First-principles data

Task: estimate the r2SCAN meta-GGA result for MgZn2HgSe4 (space group I-4).
Answer: enthalpy of formation -0.84 eV atom⁻¹

Q: What does r2SCAN meta-GGA give for ZrFeCoSi (space group P4_222, tetragonal) (remark: doubtful: it includes the strain energy of another functional's geometry)?
A: The enthalpy of formation is -0.15 eV atom⁻¹.

Task: estimate the DFT-LDA result for 1T-NbS2 (space group P-3m1).
Answer: enthalpy of formation -1.17 eV atom⁻¹
As measured, NbS2 (phase not stated) has a formation enthalpy of -356 kJ/mol (298.15 K).

Task: estimate the vdW-DF-cx result for cubic double perovskite PSN (remark: doubtful: it includes the strain energy of another functional's geometry).
Answer: enthalpy of formation -2.49 eV atom⁻¹